{"formula": "Ga2S4Zn", "case": "thin film exposing the (101) face, film thickness ~9 Å, plane indexed on the ordered lattice, Te replacing the outermost S atoms", "xc": "GGA-PBE", "calculated Eg^dir [eV]": 1.537}
{"formula": "monoclinic ordered TiSi0.75Ge0.25", "sg": "P2/m, monoclinic", "case": "neutral Si vacancy defect (site 2 of 3), periodic cell with 32 atoms", "xc": "GGA-PBEsol", "average outward displacement of the defect's nearest neighbors [angstrom]": -0.022, "largest atomic shift in the host crystal [angstrom]": 0.077}